a (10-10)-oriented ordered Si0.5Ge0.5 surface in No. 166 (H-terminated 4.6 Å slab) was studied in r2SCAN (remark: doubtful: it includes the strain energy of another functional's geometry), where its surface energy referenced to the bulk and molecular H2 equals 0.336 J/m².
a (110)-oriented zinc-blende SnC surface in No. 216 (H-terminated 7.1 Å slab) was studied in PBEsol, where its surface energy referenced to the bulk and molecular H2 equals -0.219 J/m².